gallium monosulfide (GaS) (#12), two-dimensional (2D) nanosheet, 2L by rVV10 => me* 0.28 m₀
tetragonal SrCuO2, substitutional Ca on the Sr site (CaSr), sublattice concentration 1/8 by DFT (r2SCAN) => a-axis lattice constant 3.898 Å, lattice constant c 3.414 Å, average distance from the dopant site to its 8 nearest neighbors 2.528 Å, volumetric strain based on volume per atom -1.421 %
GeSi3C3Sn (#1), substitutional N on the C site (NC) (site 6 of 6), sublattice concentration 1/12 by hybrid DFT (HSE06) => energy of substitution -0.3 eV
stannite Cu2CdSnTe4 by hybrid DFT (HSE06) (remark: doubtful) => calculated widest DOS gap near the Fermi level EF 0.689 eV
Y2Ni2O5 (P42/m) by r²SCAN+rVV10 => ΔHf -2.7 eV atom⁻¹
InGaWO6 (100) surface (#113), 7.0 Å thick by PET-OMat-S (machine-learned potential) => surface energy γ 0.9 J/m^2
AlBAs2 (P-4m2), Se substituting for As (next to 2 Al and 2 B), 1 in 16 by hybrid DFT (HSE06) => calculated widest DOS gap near the Fermi level EF 0.897 eV, calculated energy gap between occupied and unoccupied states 0.000 eV
Hf3S4Se2 (#157), two-dimensional (2D) nanosheet, 3L by HSEsol (remark: doubtful) => IP 6.5 eV
CdAl4SbAsP2Se (#6) by DFT (r2SCAN) => hole conductivity effective mass (directional harmonic mean) 0.332 m₀, energy relative to the composition-weighted average of CdAl4SbAs3Se and CdAl4SbP3Se in their Pm forms -0.065 meV per atom
MgNiSi (#129), neutral Ni-on-Mg antisite (NiMg), 48-atom cell, μi = μi(pure element) by DFT (PBEsol) => E_form 0.9 eV
ScPdSi (11-20) surface (#187), 8.4 Å thick by hybrid DFT (HSE06) (remark: doubtful: it includes the strain energy of another functional's geometry) => surface energy γ 1.8 J/m^2
Pd4Au5 (Immm), (010) surface, 8.5 Å film by hybrid DFT (HSE06) => density of states N(E) averaged over approximately EF ± 0.2 eV 0.463 states/eV per atom